At the rev-vdW-DF2 + harmonic transition-state theory level, C out-diffusion at the Pd(111) surface (carbon at 1.7 atoms per nm², moving from its lowest energy minimum at depths of 2.15 to 4.3 Å to its lowest at depths up to 2.15 Å) shows a log10 of the rate coefficient in 1/s at 200 °C of -2.7, a log10 of the rate coefficient in 1/s at 300 °C of 0.0 and a log10 of the rate coefficient in 1/s at 400 °C of 1.9.
At the r2SCAN+rVV10 level, the band of the scissor of CH2 bonded to C and N (mixed with the antisymmetric deformation of CH3 bonded to N; antisymmetric deformation of CH3 bonded to C; 2 modes per cell) at the reacting site after the step N-H* + Hf(NEtMe)4 → N-Hf(NEtMe)3* + HNEtMe on alpha-cristobalite SiO2 (101) surface carrying 4.9 × 10¹⁴ NH2/cm² (cell area 1.6 nm²) (remark: such values missed their lab check in r2SCAN+rVV10; one of several forms of this termination; the product may have lower forms) shows a harmonic frequency ω of the band's lowest-frequency mode of 1482 cm⁻¹ and a harmonic wavenumber of the highest mode in the band of 1512 cm⁻¹.
At the r2SCAN+rVV10 with HSE06 band edges + a hydrogenic model with r2SCAN's band mass level, Be on In's site in zinc-blende InP (F-43m) (in the growth that favours it most, with chemical potentials relative to the elements of -0.22 eV for Be and -0.22 eV for In) (remark: not checked against measurements) shows an energy of formation for net charge 0 with the electron chemical potential at the VBM of 1.26 eV.
According to RPBE on r2SCAN geometries, vacancy-mediated Cu diffusion in Mo (Im-3m) (substitutional on the Mo site, paired with V_Mo) (remark: the same calculation in r2SCAN missed its lab check on differences between solutes) has an activation energy of diffusion with equilibrium vacancies of 3.78 eV and a diffusion activation energy at constant vacancy concentration of 0.99 eV.
According to PBE0-D3(BJ)//ωB97X-D3(BJ), the gas-phase protolysis Ru(dmpd)2 + HCl → Ru(dmpd)Cl + Hdmpd (Hdmpd: 2,4-dimethyl-1,3-pentadiene, dmpd: 2,4-dimethylpentadienyl) (remark: the same calculation in ωB97M-V missed its lab check on activation energies) has a 298 K enthalpy of the transition structure for elementary step 2 of 2 on the singlet PES relative to infinitely separated reactants of 41.1 kJ/mol.
According to harmonic transition-state theory on RPBE//rev-vdW-DF2, Al(N(CH3)2)(Me-amd)* → Al(Me-amd)* + N(CH3)2* on the Al/Ni-terminated NiAl(110) surface (Me-amd: N,N'-dimethylacetamidinate) has a log10 of the forward rate constant in s⁻¹ at 200 °C of 4.5, a log10 of the forward rate constant in s⁻¹ at 300 °C of 6.1, a log10 of the forward rate constant in s⁻¹ at 400 °C of 7.2 and a log10 k_b (s⁻¹ per site, unit coverages) at 300 °C of 11.3.
At the r2SCAN+rVV10 level, the reaction MgCl2(PMe3)* + PMe3(g) → MgCl2(PMe3)2* at a top Mg atom (originally bonded to 5 O) on bare MgO(100) (1.41 nm² cell) (remark: not checked against measurements; a state may be metastable) shows a reaction energy of the ligand's uptake of -0.58 eV.
According to CCSD(T)//ωB97X-D3(BJ), I atom loss from gaseous SiFBrI2 to form SiFBrI (remark: not checked against measurements) has an energy required to break the bond at T = 0 K of 3.01 eV.
According to r2SCAN-D4/SMD//B3LYP-D4, the aqueous SiF3-OSi(OH)F2 + HF + H3O⁺ reaction (Si–O cleavage, SiO2 cluster model) (explicit solvation by 3 extra waters, 1 molar etchant in preassociated form, associative channel) (remark: this method missed its lab check; the change with temperature is unreliable) has a log10(k_Eyring/s⁻¹) per bond at 80 °C with 1 mol/L pre-associated etchant of 5.6.
At the DFT-HSE06 level, wz-AlN with In on 25% of all cation sites, ordered into alternate cation layers along c (relaxed lattice, Al36In12N48 simulation cell) (remark: not checked against measurements) shows a lattice constant a of 3.206 angstrom and a c lattice parameter of 5.185 angstrom.
At the RPBE//rev-vdW-DF2 level, the reaction Ru(C6H6)(chd)* → Ru(C6H6)* + chd* on Ru(0001) precovered with 10.1 H per nm² (1.59 nm² cell, chd: 1,3-cyclohexadiene) (remark: the search may have missed a lower arrangement of the layer; the clean surface's value is doubtful; only an estimate, as no saddle converged; it binds differently on the clean surface) shows a TS energy shift, covered minus clean surface, gas-referenced of 4.14 eV.
According to RPBE ΔSCF on r2SCAN+rVV10 geometries, a Si atom (in C3H9Si; bonded to 3 C, and to 3 W of the surface) of the adsorbed product of the step SiMe3(NMe2) → SiMe3* + NMe2* on clean W(110) surface (0.88 nm⁻² coverage) (remark: not checked against measurements; the product may have lower forms) has a core-level Si 2p3/2 binding-energy shift (relative to Si bonded to N and 3 C in gaseous SiMe3(NMe2), after adding the adsorbate-free surface's work function) of -1.16 eV.
At the HSE06 on r2SCAN+rVV10 geometries level, wurtzite-structure AlN containing 4.17 at.% strontium and 4.17 at.% tin relative to total cations (zero external stress, random alloy modelled by one Al44Sr2Sn2N48 SQS) (remark: this method missed its lab check) shows a calculated energy band gap (counting any defect levels) of 4.1 eV.
At the ωB97X-D3(BJ) level, gaseous ZrF4(SMe2)⁻ (doublet, in loosely held pieces, anion of: (dimethyl sulfide)tetrafluorozirconium) shows a ZPE of 2.149 eV.
At the r2SCAN+SOC + Boltzmann transport with a constant mean free path level, Al4Pt13Y6 (Im-3m) (at the r2SCAN equilibrium geometry) (remark: not checked against measurements) shows a transverse ordinary magnetoresistance Δρ/ρ_0 (three-axis mean, B × mean free path = 100 T·nm) of 2.0 %, a transverse ordinary magnetoresistance Δρ/ρ_0 (three-axis mean, B × mean free path = 1000 T·nm) of 56 %, a three-axis-averaged longitudinal orbital magnetoresistance at Bλ = 100 T·nm of 1.1 % and a three-axis-averaged longitudinal orbital magnetoresistance at Bλ = 1000 T·nm of 30 %.
At the r2SCAN with half a core hole level, an O atom (of a hydroxyl; neighbours Ga at 1.89 Å (which has 4 O), Zn at 2.03 Å (4 O); H at 0.984 Å; 0.98 Å from the defect) at interstitial H (charge +1; as a hydroxyl; nearest metals Ga at 2.3 Å, Ga at 2.4 Å, Zn at 2.6 Å, Zn at 2.6 Å and Ga at 2.9 Å) in amorphous InGaZnO4 (1 eV broadening, energy scale calibrated to ZnO's measured peak) (remark: not checked against measurements; a learned potential made the glass) shows an O K-edge XAS peak cross-section (1st of 3 peaks) of 1.15 Mb, an O K-edge XAS peak cross-section (peak 2 of 3) of 1.49 Mb and a peak absorption cross section σ_peak at the oxygen K edge (3rd peak out of 3) of 0.55 Mb.